At the r2SCAN+rVV10 shifted to the HSE06 gap level, monoclinic C<sub>12</sub>H<sub>9</sub>Br<sub>2</sub>O<sub>4</sub>P [Pc] shows an optical absorption edge at 1 μm⁻¹ (direct transitions only) of 5.05 eV, a calculated absorption threshold measured from the band-gap energy of 0.06 eV, an optical absorption edge at 10 μm⁻¹ (direct transitions only) of 5.16 eV, a 589 nm absorption coefficient due to k-conserving transitions of 0.00 per μm and a theoretical maximum power conversion efficiency of a 0.5 μm thick solar cell from direct absorption of 0.0 %. According to r2SCAN+U shifted to the HSE06 gap, Nd2CoPtO6 [P21/c] (remark: 4f levels left out) has an optical absorption edge at 1 μm⁻¹ (direct transitions only) of 3.67 eV, a calculated absorption threshold measured from the band-gap energy of 0.37 eV, an optical absorption edge at 10 μm⁻¹ (direct transitions only) of 3.89 eV, a 589 nm absorption coefficient due to k-conserving transitions of 0.00 per μm and a theoretical maximum power conversion efficiency of a 0.5 μm thick solar cell from direct absorption of 0.7 %. According to r2SCAN+rVV10 shifted to the HSE06 gap, C20H18S2 [Cmc21] has an optical absorption edge at 1 μm⁻¹ (direct transitions only) of 4.28 eV, a calculated absorption threshold measured from the band-gap energy of 0.11 eV, an optical absorption edge at 10 μm⁻¹ (direct transitions only) of 4.38 eV, a 589 nm absorption coefficient due to k-conserving transitions of 0.00 per μm and a theoretical maximum power conversion efficiency of a 0.5 μm thick solar cell from direct absorption of 0.0 %. According to r2SCAN shifted to the HSE06 gap, trigonal F<sub>6</sub>MgPd [P-31c] has an optical absorption edge at 1 μm⁻¹ (direct transitions only) of 4.35 eV, a calculated absorption threshold measured from the band-gap energy of 0.27 eV, an optical absorption edge at 10 μm⁻¹ (direct transitions only) of 4.54 eV, a 589 nm absorption coefficient due to k-conserving transitions of 0.00 per μm and a theoretical maximum power conversion efficiency of a 0.5 μm thick solar cell from direct absorption of 0.0 %. At the r2SCAN+U shifted to the HSE06 gap level, Ti4CrLaBa4O15 [Cmmm] shows an optical absorption edge at 1 μm⁻¹ (direct transitions only) of 3.06 eV, a calculated absorption threshold measured from the band-gap energy of 0.12 eV, an optical absorption edge at 10 μm⁻¹ (direct transitions only) of 4.02 eV, a 589 nm absorption coefficient due to k-conserving transitions of 0.00 per μm and a theoretical maximum power conversion efficiency of a 0.5 μm thick solar cell from direct absorption of 3.5 %. According to r2SCAN+rVV10 shifted to the HSE06 gap, monoclinic ClHI<sub>2</sub>K<sub>4</sub> [P2/m] has an optical absorption edge at 1 μm⁻¹ (direct transitions only) of 4.91 eV, a calculated absorption threshold measured from the band-gap energy of 0.10 eV, an optical absorption edge at 10 μm⁻¹ (direct transitions only) of 5.14 eV, a 589 nm absorption coefficient due to k-conserving transitions of 0.00 per μm and a theoretical maximum power conversion efficiency of a 0.5 μm thick solar cell from direct absorption of 0.0 %. At the r2SCAN+U+rVV10 shifted to the HSE06 gap level, Mn3In2Br8 [C2/m] shows an optical absorption edge at 1 μm⁻¹ (direct transitions only) of 3.84 eV, a calculated absorption threshold measured from the band-gap energy of 0.13 eV, an optical absorption edge at 10 μm⁻¹ (direct transitions only) of 4.04 eV, a 589 nm absorption coefficient due to k-conserving transitions of 0.00 per μm and a theoretical maximum power conversion efficiency of a 0.5 μm thick solar cell from direct absorption of 0.2 %. According to r2SCAN+rVV10 shifted to the HSE06 gap, C34H18O20Sr5 [P-1] has an optical absorption edge at 1 μm⁻¹ (direct transitions only) of 4.67 eV, a calculated absorption threshold measured from the band-gap energy of 0.00 eV, an optical absorption edge at 10 μm⁻¹ (direct transitions only) of 4.78 eV, a 589 nm absorption coefficient due to k-conserving transitions of 0.00 per μm and a theoretical maximum power conversion efficiency of a 0.5 μm thick solar cell from direct absorption of 0.0 %.